compound & space group & system & method & energy quantum of the softest of the three localised sulfur vibrations with the host held fixed [meV] & intermediate ħω of the three localized S modes in a rigid host lattice [meV] & highest vibrational mode energy ħω of S (host atoms fixed) [meV] \\
\hline
Mo2C & Pbcn & interstitial S, another low site, S takes a site of C and pushes that atom out, S next to 6 Mo, host C displaced off the lattice sites, 0.06 Å from the nearest ideal C site & r2SCAN meta-GGA & 45 & 54 & 55 \\
PtAl2 & Fm-3m & S trapped at a vacancy of Pt, S next to 8 Al & r2SCAN meta-GGA & 18 & 18 & 18 \\